Calculated properties

crystal  space group  functional  mean density of states in a window of roughly ±0.4 eV centred on EF [states/eV per atom]
CaNi4PbSi2  P-6m2  LAK  0.569